DFT results

hexagonal TlCu(CO$_{3}$)(OH) (P6$_{3}$/m) by r²SCAN+rVV10 => calculated density 5.64 g/cm³, energy relative to the most stable decomposition products 14 meV/atom, cohesion energy 4.63 eV atom⁻¹
CsNiO2 (C2/m) by r²SCAN => calculated density 4.25 g/cm³, energy relative to the most stable decomposition products 1 meV/atom, cohesion energy 4.08 eV atom⁻¹